DFT results

Calculations on PdNi6Cu2In3 [P3m1] with PET-OMat-S (machine-learned potential) (remark: without LO-TO splitting) yield a top zone-centre optical mode of 249 cm-1.